Crystal & System & Method & Remark & Core-level Zn 2p binding-energy shift (relative to its element's mean in the defect-free film) [eV] \\
\hline
InGaZnO4 in the amorphous state & Zn atom (with a share of the trapped electrons; neighbours O at 1.96 and 2.00 Å; nearest metal Ga at 2.49 Å; 1.65 Å from the defect) at an O vacancy (charge 0; the missing O was bonded to 2 Ga and 2 Zn; nearest metals Ga at 1.4 Å, Zn at 1.6 Å, Zn at 2.3 Å, Ga at 2.4 Å and Zn at 3.5 Å) & LAK ΔSCF on r2SCAN geometries & not checked against measurements; a learned potential made the glass & 0.26 \\